With HSE06 with spin-orbit coupling, we obtain for PbBiO2Br in I4mm a ΔE_valley (VBM, HSE06) of 53 meV.

Calculations on AuSbTe in Pca21 with HSE06 with spin-orbit coupling yield a ΔE_valley (VBM, HSE06) of 0.000 meV and a direct–fundamental bandgap difference ΔEg in HSE06 with SOC of 0.12 eV.

With HSE06 with spin-orbit coupling, we obtain for NH4GaF4 in I4/mcm a ΔE_valley (VBM, HSE06) of 0.000 meV.

With HSE06 with spin-orbit coupling, we obtain for CsBiO2 in C2/c, monoclinic a ΔE_valley (VBM, HSE06) of 0.000 meV.

Calculations on Cs2PbO3 in Cmcm, orthorhombic with HSE06 with spin-orbit coupling yield a ΔE_valley (VBM, HSE06) of 0.000 meV.

With HSE06 with spin-orbit coupling, we obtain for Cs3Tl(TeO3)2 in P-3, trigonal a ΔE_valley (VBM, HSE06) of 0.000 meV.